Calculated properties

one Sn atom on free-standing graphene with a divacancy by HSE06+rVV10 on r2SCAN+rVV10 geometries (remark: the same calculation in r2SCAN+rVV10 missed its lab check; the highest hop lies on one face, not in the crossing) -> energy relative to the free atom (at the transition state for passing through) -1.86 eV, energy relative to an adatom on the pristine sheet (at the transition state for passing through) -1.41 eV
single Se atom on freestanding graphene with one C monovacancy by r2SCAN+rVV10 (remark: r2SCAN+rVV10 missed the one such barrier measured) -> energy relative to the free atom (at the transition state for passing through) -1.73 eV
individual Ta atom on a free-standing 1H-MoS2 monolayer in which O occupies one S site of the upper S plane by RPBE on r2SCAN+rVV10 geometries (remark: the same calculation in r2SCAN+rVV10 missed its lab check) -> energy relative to the free atom (at the transition state for passing through) -1.20 eV, energy relative to an adatom on the pristine sheet (at the transition state for passing through) 1.11 eV
one W atom on free-standing monolayer 1H-MoS2 with two neighbouring S vacancies in the upper face by r2SCAN+rVV10 (remark: this method missed its lab check) -> energy relative to the free atom (at the transition state for passing through) -2.77 eV, energy relative to bulk W (at the transition state for passing through) 5.59 eV, energy relative to an adatom on the pristine sheet (at the transition state for passing through) -0.84 eV